RPBE-D3(0) on r2SCAN+rVV10 geometries run on one He atom on free-standing graphene with a divacancy (remark: r2SCAN+rVV10 missed its lab check on the few such cases measured) finished: E(physisorbed system) − E(clean surface) − E(free adsorbate) = -0.027 eV
r2SCAN-D4/SMD//B3LYP-D4 with no outer waters run on aqueous conversion of [Hf(H3SiO4)2(OH)2(H2O)2] (octahedral, singlet, ligand bound by 2 O, protonated at O ×6) to [Hf(H3SiO4)2(OH)2(H2O)] (trigonal bipyramidal, singlet, ligand bound by 2 O, protonated at O ×6), balanced by liquid water; ligand, in any protonation state: silicate (remark: not checked against measurements) finished: change in standard Gibbs free energy at 25 °C = 23.2 kJ/mol
detailed balance with unit sticking on rev-vdW-DF2 run on SiH3F* on the Ni-terminated δ-Ni2Si(100) surface (axes b < a < c) (remark: this method missed its lab check on binding energies) finished: log10 k_des (s⁻¹) at 200 °C = -2.4, log10 k_des (s⁻¹) at 300 °C = 0.8, log10 k_des (s⁻¹) at 400 °C = 3.1
RPBE on rescaled r2SCAN geometries run on cubic scandium trialuminide (Pm-3m, no. 221), He interstitial, most stable site, He next to 6 Al, He taken from He gas (remark: not checked against measurements) finished: solution energy E_sol excluding zero-point energy = 2.96 eV, solution energy E_sol with r²SCAN ZPE = 3.06 eV